Computed values

Q: What does DFT-LDA give for RbCsH<sub>2</sub>Te<sub>2</sub> (space group #11) (superlattice with a 2 + 2 repeat)?
A: The hole mass (harmonic mean over directions) is 0.730 m_e.